Computed values

When Sr2AuIn2 in C2/m is calculated with DFT (r2SCAN), the interband ε2 (3 eV) is 9.9 and the interband ε2 (5 eV) is 4.7.